HSE06 (partly with r2SCAN force constants) + T-matrix and Boltzmann transport predicts that interstitial B in 4H-SiC (space group P63mc) (4H polytype, charge +3, no free-carrier scattering, averaged over directions) (remark: the same calculation in r2SCAN missed its lab check on dopants that give free carriers; the defect's scattering is probably a little low; from a small supercell, whose images affect the defect strongly) has a number density of defects degrading the 300 K lattice thermal conductivity by 10% of 1.7e+19 cm⁻³ and a number density of defects degrading the 300 K lattice thermal conductivity by 50% of 5.5e+20 cm⁻³.
PBEsol (partly with r2SCAN force constants) + T-matrix and Boltzmann transport predicts that O on P's site in zinc-blende GaP (space group F-43m) (charge +1, no free-carrier scattering) (remark: the same calculation in r2SCAN missed its lab check on dopants that give free carriers; the defect's scattering is probably a little low; rough, as an atom is too loosely held to be harmonic) has a number density of defects degrading the 300 K lattice thermal conductivity by 10% of 1.3e+18 cm⁻³ and a number density of defects degrading the 300 K lattice thermal conductivity by 50% of 2.9e+19 cm⁻³.